Calculated properties

| compound | space group | case | method | remark | result |
|---|---|---|---|---|---|
| (100) CoYb₃ surface | No. 62 | 10.7 Å thick layer | GGA-PBEsol | - | surface energy 1.10 J/m2 |
| ZrGeO4 | I41/amd | (110) surface, 11.9 Å film | r²SCAN+rVV10 | - | electron affinity 3.76 eV |
| HfGeO4 | I41/a | Au substituting for Ge, 1 in 4 | MS0 | doubtful: it includes the strain energy of another functional's geometry | substitution energy 7.17 eV |
| CuNiPd₆ | No. 123 | iron-for-nickel substitution (FeNi), 1 out of 4 | r²SCAN | - | density of states within about 0.4 eV of the Fermi level 0.993 states/eV per atom; spin polarisation near the Fermi level -36.17 %; net spin moment of the cell 12.89 μB; largest spin moment on one atom 3.586 μB |
| (101) Ge₂Ni₂Sr surface | No. 139 | 11.5 Å thick layer | HSE06 | - | density of states within about 0.2 eV of the Fermi level 0.437 states/eV per atom |
| TlHBr2 | I4/mcm | (100) surface, 7.3 Å film | GGA-PBEsol | - | electron affinity 3.35 eV |
| (110) Ge₂Sn surface | No. 74 | 4.0-Å-thick slab passivated with hydrogen | vdW-DF3-opt2 | - | ionization energy 5.76 eV |
| Sc6IrSe2 | P-62m | - | r²SCAN | - | density of states within about 0.4 eV of the Fermi level 0.951 states/eV per atom |
| triclinic CaO₅Si₂ | - | iron-for-silicon substitution (FeSi) (site 5 of 5), 1 out of 8 | HSE06 | doubtful | substitution energy 5.98 eV |
| HfTa5Ir10 | P2/m | - | SevenNet-0 (machine-learned potential) | - | formation energy -0.70 eV/atom |
| C₅NbTa₂V₂ | No. 160 | - | GGA-PBEsol | - | density of states within about 0.4 eV of the Fermi level 0.437 states/eV per atom |
| (112̄0) CSScY surface | No. 186 | 5.3 Å thick layer | HSE06 | - | theoretical smallest direct gap 1.139 eV |
| (110) Ag₄Sn surface | No. 87 | 13.8 Å thick layer | MS-PBEl | - | work function 3.90 eV |
| Al₂SeSi | No. 122 | - | HSE06 | - | formation energy -0.38 eV/atom |
| Ac₂H₂SSe | No. 12 | - | HSE06 | - | density 7.512 g/cm³; mean distance to the nearest neighbour 2.691 Å; mean distance from S to its 12 nearest neighbours 3.120 Å |
| Cu₃Zr | No. 194 | - | HSE06 | - | density of states within about 0.2 eV of the Fermi level 0.604 states/eV per atom |